With r²SCAN+rVV10, we obtain for Ca4CeTh3As8 (space group R-3m) a nearest-neighbour Ce–As distance of 2.94 angstrom, a nearest-neighbour Th–As distance of 2.97 angstrom and a nearest-neighbour Ca–As distance of 3.03 angstrom.

With r²SCAN+rVV10, we obtain for Ba5BiAs2 (space group I4/mcm) a nearest-neighbour Ba–As distance of 3.21 angstrom and a nearest-neighbour Ba–Bi distance of 3.87 angstrom.